Calculated properties

r2SCAN+D3(BJ)-ATM run on ScK2SbTe3S [Pm], +2.4% strain along [001], no Poisson relaxation finished: average high-frequency dielectric constant = 8.177, isotropically averaged refractive index n(λ → ∞) = 2.860
MACE-MPA-0 (machine-learned potential) run on AlHf2N MAX phase finished: V/N = 15.7 Å³ per atom
r²SCAN run on KRbBr2F2 [Cmcm], under biaxial strain of +1.5% in the (100) plane finished: unit cell dimension a = 5.533 angstrom, unit-cell parameter b = 19.81 angstrom, c-axis lattice parameter = 5.672 angstrom, density = 3.445 g cm⁻³, average distance from each atom to its closest neighbor = 2.535 angstrom, shortest F–neighbor distance in the first coordination shell = 2.478 angstrom
DFT-LDA run on ZrTeSeCl2 [Cm] (remark: doubtful: it includes the strain energy of another functional's geometry) finished: formation enthalpy = -1.37 eV per atom
r2SCANh run on ordered Sn0.5Ge0.25Si0.25 [R3m] finished: calculated bandgap = 0.54 eV
B1WC run on BiSb3SeTe5 [Pm], using the InSb3SeTe5 cell parameters finished: calculated bandgap = 0.44 eV
PET-OMAD-S (machine-learned potential) run on ordered Sn0.5Ge0.5 [F-43m] finished: V/N = 28.5 Å³ per atom
optB88-vdW run on La-Au-Ga compound LaAuGa6 [P4/mmm] finished: DOS near EF (about ±0.2 eV) = 0.295 states/eV per atom